Li2RaGeSe4 in I-42m, +1.6% biaxial strain parallel to (001)
functional: HSE06
unit cell dimension a: 7.149 Å
lattice parameter c: 8.527 Å
volumetric mass density: 4.788 g/cm^3
average nearest-neighbor distance ⟨dNN⟩: 2.582 Å
minimum first-shell distance around Ra: 3.412 Å
longest Ra–X distance (X = first-shell neighbor): 3.479 Å

GdCuO2 in P63/mmc, -2% biaxial strain parallel to (0001)
functional: PBEsol
unit cell dimension a: 3.518 Å
lattice parameter c: 11.41 Å
volumetric mass density: 6.865 g/cm^3
average nearest-neighbor distance ⟨dNN⟩: 1.920 Å
minimum first-shell distance around O: 1.797 Å
longest O–X distance (X = first-shell neighbor): 1.797 Å

RbCaSbI6 in P312
functional: HSE06
unit cell dimension a: 7.964 Å
lattice parameter c: 8.158 Å
volumetric mass density: 3.738 g/cm^3
average nearest-neighbor distance ⟨dNN⟩: 3.121 Å

TiMoGeC3 in P3m1
functional: r2SCAN
unit cell dimension a: 3.345 Å
lattice parameter c: 15.66 Å
volumetric mass density: 5.525 g/cm^3
average nearest-neighbor distance ⟨dNN⟩: 2.006 Å
minimum first-shell distance around Ge: 1.988 Å
longest Ge–X distance (X = first-shell neighbor): 2.085 Å